Computed values

InGaZnO₄ (amorphous), In atom (neighbours O at 2.12, 2.17, 2.21, 2.32 and 2.35 Å; H at 1.87 Å; nearest metal Zn at 3.04 Å; 1.87 Å from the defect) at an O vacancy holding one H (charge 0; as H on metal; the missing O was bonded to 1 In, 1 Ga and 1 Zn; nearest metals In at 1.9 Å, Zn at 2.0 Å, Ga at 2.3 Å, In at 2.8 Å and In at 3.5 Å) | r²SCAN (remark: not checked against measurements; a learned potential made the glass; it may ionize in a larger cell; this method's Ga and In couplings were 30 to 70% too small in two measured radicals; the isotropic part lacks core polarization; this form is never the stable one in HSE06) | ¹¹⁵In hyperfine tensor average (A_xx + A_yy + A_zz)/3: 641 MHz | ¹¹⁵In hyperfine coupling tensor principal component (smallest in magnitude): 616 MHz | ¹¹⁵In HFCC (intermediate-magnitude principal component): 617 MHz | largest-magnitude principal value of the ¹¹⁵In hyperfine tensor: 690 MHz